Computed values

HSE06 on r2SCAN+rVV10 geometries run on unsupported (001) nanosheet comprising 6 cationic layers of t-ZrO2 (P42/nmc), indexed on a 3.6 × 3.6 × 5.2 Å cell, bare (remark: not checked against measurements) finished: surface energy σ (mean of both faces) = 1.27 J/m², energy with respect to the bulk monoclinic (P21/c) phase = 437.6 meV per cation, energy of the uncleaved crystal above the bulk monoclinic phase (space group P21/c) = 95.3 meV per cation, absolute electrostatic potential energy difference between the vacuum regions on either side of the slab = 0.00 eV
r2SCAN+rVV10 run on self-supporting (110)-cut sheet of orthorhombic HfO2 (polar space group Pmn2_1, No. 31) made up of 5 layers of cations, indexed on a 3.4 × 5.1 × 3.8 Å cell, at -3% biaxial strain, bare (remark: not checked against measurements) finished: surface energy σ (mean of both faces, relative to the equally strained crystal) = 1.46 J/m², total energy minus that of the strain-free bulk P21/c structure = 572.1 meV per cation, energy of the corresponding bulk at the same strain with respect to unstrained monoclinic (P21/c) bulk = 172.6 meV per cation, absolute electrostatic potential energy difference between the vacuum regions on either side of the slab = 0.00 eV
PBEsol on r2SCAN+rVV10 geometries run on free-standing (110) slab of polar orthorhombic (Pca21) Hf0.5Zr0.5O2 with 8 cation layers, polar axis c, Hf and Zr in alternate planes, 1×2 cell, bare (remark: not checked against measurements) finished: surface energy σ (mean of both faces) = 1.59 J/m², energy with respect to the bulk monoclinic (P21/c) phase = 512.6 meV per cation, energy of the uncleaved crystal above the bulk monoclinic phase (space group P21/c) = 55.8 meV per cation, absolute electrostatic potential energy difference between the vacuum regions on either side of the slab = 0.00 eV
r2SCAN on r2SCAN+rVV10 geometries run on a free-standing (210) film of 6 cation layers cut from brookite (Pbca) TiO2, indexed on a 9.2 × 5.4 × 5.1 Å cell, bare (remark: not checked against measurements) finished: surface energy σ (mean of both faces) = 0.93 J/m², absolute electrostatic potential energy difference between the vacuum regions on either side of the slab = 0.02 eV